Within r2SCAN+rVV10, a ferroelectric Pca2_1 Hf₀.₅Zr₀.₅O₂(001) film sandwiched between V-terminated VN(111) electrodes under short-circuit conditions (8 cation planes thick, ordered alloy, rock-salt VN strained to fit the film, abrupt single-domain model, polarization counted from cubic fluorite, at the interface that the polarization points toward) (remark: not checked against measurements) is found to have a density of atomic contacts across the interface between film-side Hf and electrode-side V of 12.6 per nm², a shortest Hf(film)–V(electrode) distance of 2.79 Å and an average Hf(film)–V(electrode) contact distance of 3.17 Å.